When Cs2NiCl5 [I4mm] is calculated with SevenNet-l3i5+D3(BJ) (machine-learned potential), the ΔH_f is -1.29 eV per atom.
We ran TM on Li(Pd) in PdMn3Nb2 [P63/mmc] (1 in 6) (remark: doubtful: the average over energy may be far from the value at the Fermi level itself, and can even change the other way) and found that its average DOS within approximately ±0.4 eV of the Fermi level is 0.949 states/eV per atom.
When Pd4ZrHf2Si4 [Immm] is calculated with SevenNet-l3i5 (machine-learned potential), the frequency of the lowest Γ-point optical mode (negative values denote imaginary frequencies) is 62.13 cm⁻¹.
When HgCu2SiS4 [I-42m] is calculated with r2SCANh, the atomic volume is 19.2 Å^3/atom.
When a 2D form of SnZrHf2S8 [C2/m] (1 layer) is calculated with LDA, the hole effective mass (harmonic mean over directions) is 0.322 m_0.
We ran r2SCAN+D3(BJ)-ATM on a (110)-oriented Al2NP surface [Pmc21] (6.0 Å film) and found that its computed bandgap energy is 2.58 eV.
When the (010) surface of Cu2HfS3 [P21/m] (9.1 Å film) is calculated with HISS, the computed minimum direct band gap is 1.507 eV.
When the (110) surface of FeIr2Ni8 [C2/m] (6.8 Å film) is calculated with HSE06, the net magnetic moment μ is 1.13 μ_B/atom.
When Cd(Ti) in hcp Ti (1 in 36) is calculated with BEEF-vdW, the average DOS within approximately ±0.4 eV of the Fermi level is 1.325 states/eV per atom.
When a (110)-oriented Ag2YBa surface [P4/mmm] (5.3 Å film) is calculated with r2SCAN, the E_vac − E_F is 2.61 eV.
When N(O) in Na2SO3 [P-3] (1 in 18) is calculated with HISS, the computed HOMO-LUMO energy gap ΔE_HL is 3.360 eV, the total spin moment per cell is 1 Bohr magnetons and the max. atomic spin moment m_s is 0.278 Bohr magnetons.
We ran PBEsol on a (100)-oriented tetragonal CrB surface (5.8 Å film) and found that its nearest-neighbor distance averaged over all atoms is 1.923 Å, its height difference between the highest and lowest nuclei in the film is 4.359 Å and its shortest interatomic contact is 1.725 Å.
We ran PBEsol on neutral P(Ni) in Ni2UP2 [I4/mmm] (25-atom cell, from the pure elements) and found that its defect formation energy is 1.73 eV.
We ran EAM (force field) on the (110) surface of Ti4TaAl5 [P4/mmm] (7.9 Å film) and found that its γ_surf is 1.14 J/m2.
We ran r2SCAN+D3(BJ) on neutral V(Te) in Pt3TeS3Se2 [P3m1] (36-atom cell) and found that its average DOS within approximately ±0.4 eV of the Fermi level is 0.208 states/eV per atom.
We ran HSE06 on Cu3KRb2AsP [R3m] and found that its computed bandgap energy is 2.11 eV.
We ran MS-PBEl on Bi4S2TeSeCl4 [Cm] (remark: doubtful: it includes the strain energy of another functional's geometry) and found that its ΔH_f is -0.54 eV per atom.
When a (100)-oriented Al2Ga3InAs6 surface [C2] (18.2 Å film) is calculated with LDA, the computed minimum direct band gap is 0.892 eV.
We ran PET-OMAD-S (machine-learned potential) on a (11-20)-oriented VTa2C2 surface [R-3m] (7.7 Å film) and found that its γ_surf is 3.50 J/m2.
When Ge(Pt) (next to 10 Pt and 2 V) in Pt8V [I4/mmm] (1 in 24) is calculated with PBEsol, the substitutional energy is -0.40 eV.
When Pt5Fe [P4/mmm] is calculated with PBEsol+DMFT, the largest screened d-shell local moment in the paramagnetic phase is 2.606 Bohr magnetons and the largest instantaneous d-shell magnetic moment is 2.826 Bohr magnetons.
We ran PBEsol on Hg2SiS4 [I-42m] and found that its ΔH_f is -0.40 eV per atom.
When ScFe4P2 [P42/mnm] is calculated with MACE-MPA-0 (machine-learned potential), the atomic volume is 12.2 Å^3/atom.
When CrN [I4/mmm] is calculated with TASK, the average DOS within approximately ±0.4 eV of the Fermi level is 0.256 states/eV per atom and the max. atomic spin moment m_s is 2.801 Bohr magnetons. Experiment gives CrN (orthorhombic, Pnma) an ordered moment of 2.4 μB (for Cr).